formula; symmetry; system; theory; remark; result
Cu6InSi; Pmm2; neutral Si-on-Cu antisite (site 4 of 4), 32-atom cell, from the pure elements; hybrid DFT (HSE06); doubtful: it includes the strain energy of another functional's geometry; defect formation enthalpy ΔHf 0.7 eV
tetragonal BaLa2S4; I-42d; Cl_S center, 1 out of 16; DFT (r2SCAN); -; energy of substitution 0.6 eV
HfNb2MoC4; C2/m; (010) surface, 4.7 Å film; BEEF-vdW; -; density of states within about 0.2 eV of the Fermi energy 0.611 states/eV per atom
orthorhombic CaGeO3 perovskite; -; H_O center (5-fold site), dopant: H, 8.33%; hybrid DFT (HSE06); -; "calculated maximum bandgap in the neighbourhood of the Fermi energy 3.091 eV; calculated ε(lowest unoccupied) − ε(highest occupied) 0.000 eV"